Simulation summary

crystal	symmetry	system	method	work function Φ [eV]	measured
Pd₅GaAs	P4/mmm, no. 123	(113) face	r2SCAN	4.85	-
Hf₅Ru₃	P4/mmm, no. 123	(104) face	r2SCAN	4.42	-
TaMn₂B₄	Immm, no. 71	(112) face	r2SCAN	4.65	-
La₃Co₂Ga₃	C2/m, no. 12	(001) face, spin-unpolarized	r2SCAN	3.00	-
Pd₄Au₃Ga	I4/mmm, no. 139	(100) face	r2SCAN	5.05	-
Ir3Sn4	Pnma	(100) surface	r2SCAN	4.22	-
PdTl₂	I4/mcm, no. 140	(332) face	r2SCAN	3.80	-
InSnTe₂	R-3m, no. 166	(10-11) face	r2SCAN+rVV10	4.29	-
ThRu₂B₂	Fddd, no. 70	(110) face	r2SCAN	4.40	-
CrAu₄	I4/m, no. 87	(121) face	r2SCAN	4.96	-
RbCu₄S₃	P4/mmm, no. 123	(101) face	r2SCAN	3.79	-
BaRuGa₃	Pm-3m, no. 221	(310) face	r2SCAN	3.55	-
Zr3Bi	I-4	(001) surface	r2SCAN	3.52	-
RuGa₂	Fddd, no. 70	(131) face	r2SCAN	4.63	-
Ti5O2	C2/c	(112) surface	r2SCAN	3.87	-
NaCu₂S₂	P-3m1, no. 164	(20-21) face	r2SCAN	4.44	-
Hf₃Ge	P4₂/n, no. 86	(001) face	r2SCAN	4.21	-
SnIr₂O₆	C2/m, no. 12	(001) face	r2SCAN+rVV10	5.56	-
alpha-niobium subcarbide	Pnma, no. 62	(101) face	r2SCAN	3.63	-
BaPb3-type yttrium trialuminide	-	(20-25) face	r2SCAN	4.06	-
Ti3C2Bi	P63/mmc	(0001) surface	r2SCAN	4.79	-
α-zirconium	-	(10-10) face	r2SCAN+rVV10	3.84	Zr (α, P63/mmc): work function 4.05 eV
Ta₂Nb	P-3m1, no. 164	(01-11) face	r2SCAN	4.75	-
GdPtZn₂	Cmcm, no. 63	(112) face	r2SCAN	3.76	-